Computed values

Q: What does DFT (r2SCAN) give for tetragonal intermetallic Y4Rh3Pd in P4/mmm?
A: The unscreened plasma energy of free electrons is 4.61 eV, the least unscreened plasma energy over polarisations is 4.49 eV, the lowest plasmon is 11.26 eV, the plasmonic quality −ε1/ε2 at 633 nm is 0.56, the sunlight absorbed by an opaque piece is 40 % and the daylight through a 10 nm film is 45 %.

Q: What does DFT (r2SCAN) give for monoclinic Y4PTeS2 in P2/m?
A: The unscreened plasma energy of free electrons is 3.67 eV, the least unscreened plasma energy over polarisations is 2.77 eV, the lowest plasmon is 2.13 eV, the width of clear window above plasmon is 0.00 eV, the plasmonic quality −ε1/ε2 at 633 nm is 0.24 and the sunlight absorbed by an opaque piece is 52 %.

Q: What does DFT (r2SCAN) give for BaPd2SnS4 in I-42m?
A: The unscreened plasma energy of free electrons is 1.73 eV, the least unscreened plasma energy over polarisations is 1.22 eV, the lowest plasmon is 14.56 eV, the sunlight absorbed by an opaque piece is 67 %, the daylight through a 10 nm film is 58 % and the width of hyperbolic range is 0.00 eV.

Task: estimate the DFT (r2SCAN) result for tetragonal calcium lanthanum palladium phosphide (CaLaPd5P2) in P4/mmm.
Answer: unscreened plasma energy of free electrons 3.12 eV, least unscreened plasma energy over polarisations 2.29 eV, lowest plasmon 12.68 eV, plasmonic quality −ε1/ε2 at 633 nm 0.21, sunlight absorbed by an opaque piece 43 % and daylight through a 10 nm film 27 %

Task: estimate the DFT (r2SCAN) result for orthorhombic calcium palladium phosphide (Ca3Pd2P3) in Cmcm.
Answer: unscreened plasma energy of free electrons 2.71 eV, least unscreened plasma energy over polarisations 1.65 eV, lowest plasmon 15.43 eV, sunlight absorbed by an opaque piece 62 %, daylight through a 10 nm film 42 % and width of hyperbolic range 0.57 eV

Task: estimate the DFT (r2SCAN) result for orthorhombic strontium silver silicide (SrAgSi2) in Cmcm.
Answer: unscreened plasma energy of free electrons 3.99 eV, least unscreened plasma energy over polarisations 3.05 eV, lowest plasmon 13.68 eV, sunlight absorbed by an opaque piece 48 %, daylight through a 10 nm film 37 % and width of hyperbolic range 0.00 eV

Q: What does DFT (r2SCAN) give for orthorhombic intermetallic Mg8Au2Ga in Immm?
A: The unscreened plasma energy of free electrons is 5.67 eV, the least unscreened plasma energy over polarisations is 5.34 eV, the lowest plasmon is 11.43 eV, the plasmonic quality −ε1/ε2 at 633 nm is 0.39, the sunlight absorbed by an opaque piece is 28 % and the daylight through a 10 nm film is 15 %.

Q: What does DFT (r2SCAN) give for trigonal intermetallic Y2RuGa6 in P-3m1?
A: The unscreened plasma energy of free electrons is 3.55 eV, the least unscreened plasma energy over polarisations is 3.30 eV, the lowest plasmon is 14.59 eV, the sunlight absorbed by an opaque piece is 40 %, the daylight through a 10 nm film is 20 % and the width of hyperbolic range is 0.00 eV.

Q: What does DFT (r2SCAN) give for HoIrSi in Pnma?
A: The unscreened plasma energy of free electrons is 2.73 eV, the least unscreened plasma energy over polarisations is 2.26 eV, the lowest plasmon is 18.14 eV, the sunlight absorbed by an opaque piece is 53 %, the daylight through a 10 nm film is 32 % and the width of hyperbolic range is 0.00 eV.

Task: estimate the DFT (r2SCAN) result for La3Pt8Ge3 in C2/m.
Answer: unscreened plasma energy of free electrons 3.16 eV, least unscreened plasma energy over polarisations 2.61 eV, lowest plasmon 13.06 eV, plasmonic quality −ε1/ε2 at 633 nm 0.01, sunlight absorbed by an opaque piece 44 % and daylight through a 10 nm film 28 %

Task: estimate the DFT (r2SCAN) result for hexagonal intermetallic BaPtAg in P-6m2.
Answer: unscreened plasma energy of free electrons 3.96 eV, least unscreened plasma energy over polarisations 2.47 eV, lowest plasmon 6.50 eV, sunlight absorbed by an opaque piece 57 %, daylight through a 10 nm film 40 % and width of hyperbolic range 0.13 eV

Q: What does DFT (r2SCAN) give for tetragonal intermetallic Ta2CuAu in P4mm?
A: The unscreened plasma energy of free electrons is 6.17 eV, the least unscreened plasma energy over polarisations is 4.97 eV, the lowest plasmon is 16.12 eV, the plasmonic quality −ε1/ε2 at 633 nm is 0.09, the sunlight absorbed by an opaque piece is 37 % and the daylight through a 10 nm film is 20 %.